{"compound": "AlSb", "space_group": "F-43m", "system": "O_Sb at the Al core of the 30° Shockley partial dislocation, Burgers vector 1/6⟨112⟩, line along ⟨110⟩, glide plane (111), core structure: glide set, with its core atoms paired along the line, one defect per 17.5 Å of line", "method": "r2SCAN", "distance from O to its nearest atom (in the bulk, charge -1) [Å]": 1.87, "Löwdin charge of O (in the bulk, charge -1) [e]": -0.82}